Simulation summary

* alpha-quartz SiO2 in #154, Al–F complex (Al_Si–F_i), charge +1, spin 1/2, about C1 symmetry, nucleus: O with 2 Si at 1.59 to 1.63 Å, 2.62 Å from the atom with the most spin: HSE06 (remark: a lower, rearranged state exists; HSE06, which gave the structure, may spread the hole too far) smallest-magnitude principal value of the ¹⁷O hyperfine tensor 3.12 MHz, ¹⁷O principal hyperfine coupling constant (middle by magnitude) 3.43 MHz, ¹⁷O A-tensor eigenvalue of largest magnitude -8.44 MHz, core-polarization contribution to the ¹⁷O isotropic hyperfine coupling constant 3.07 MHz